| Formula | Space group | Case | Method | Density of electronic states g(E) within roughly 0.4 eV on either side of the Fermi level [states/eV per atom] |
|---|---|---|---|---|
| NbPd9Ag2 | P4/mmm | - | HSE03 | 0.577 |
| La2Au3AgAl4 | C222 | Pb substituting for Al (site 2 of 3), 1 in 12 | GGA-PBEsol | 0.528 |